post-anneal Si (20 nm layer with [P] = 1×10²¹ cm⁻³, substrate [B] = 1×10¹⁸ cm⁻³, T = 1250 °C, t = 0.003 s) by r2SCAN solubility by mass action in a pair-diffusion simulation → active dopant conc. (surface) 33.8 10¹⁹ cm⁻³
60 nm Ge layer doped with 3.2×10²⁰ cm⁻³ Ga on a substrate doped with 1×10¹⁷ cm⁻³ P after annealing at 800 °C for 0.03 s by VASP (PBE) → active dopant conc. (surface) 30.7 10¹⁹ cm⁻³